Simulation summary

- Al$_{2}$PCl (space group P$\bar{6}$m2): rev-vdW-DF2 E$_{form}$ -0.38 eV/atom
- GaAl2Sb3 (space group Imm2), -1% uniaxial strain along [010]: GGA-PBE distance from gallium to the furthest atom in its first coordination sphere 2.694 Å, average strain perpendicular to the loading direction 0.234 %
- PtS2, sheet: GFN1-xTB (tight binding) average two-dimensional elastic modulus E$_{2D}$ 50.76 N/m
- Sr2ZrFeO6 (space group Fm-3m), -0.8% uniaxial strain along [110]: MACE-MPA-0 (machine-learned potential) energy relative to the unstrained structure 0.404 meV atom⁻¹, uniaxial normal stress (compression negative) -1.238 GPa
- TaGe (space group P6$_{3}$/mmc), at 4 GPa, started as wurtzite: PET-OMAD-S (machine-learned potential) V/N 20.7 A^3/atom
- GaInO$_{3}$ (space group R3c), +1.6% uniaxial strain along [11-20]: HSE06@PBE calculated lowest direct bandgap 3.307 eV [experimental value: unstrained GaInO3 (β-Ga2O3 type, C2/m): band gap 3.3 eV (approximate)]
- TaCrS$_{4}$ (space group Cmmm), -1.5% uniaxial strain along [010]: GGA-PBE D(E) averaged from about 0.2 eV below to about 0.2 eV above E$_{F}$ 0.381 states/eV per atom, spin polarization ratio near the Fermi energy 46.84 %, max. atomic spin moment m$_{s}$ 2.542 μ_B
- TaCa$_{2}$O$_{4}$ (space group Cmce): r²SCAN D(E) averaged from about 0.4 eV below to about 0.4 eV above E$_{F}$ 0.350 states/eV per atom
- BiTeI, sheet, -1% biaxial strain in its plane: BLYP (remark: doubtful) E$_{vac}$ − E$_{VBM}$ 5.83 eV
- Nb$_{4}$SiCN$_{2}$ (space group C2/m), +4.5% biaxial strain in the (001) plane: SCAN D(E) averaged from about 0.2 eV below to about 0.2 eV above E$_{F}$ 0.448 states/eV per atom
- NiHI (space group P63/mmc), +0.75% uniaxial strain along [0001]: LDA (remark: doubtful) D(E) averaged from about 0.2 eV below to about 0.2 eV above E$_{F}$ 0.510 states/eV per atom
- MoNbSe$_{2}$Te$_{2}$ (space group P3m1): LDA D(E) averaged from about 0.2 eV below to about 0.2 eV above E$_{F}$ 0.592 states/eV per atom